r2SCAN+rVV10 gives Li(NH3)I (Cmc21) a density of 2.63 g/cm³, a decomposition energy ΔEd (compound minus competing phases) of -58 meV per atom and an E_coh of 3.23 eV per atom.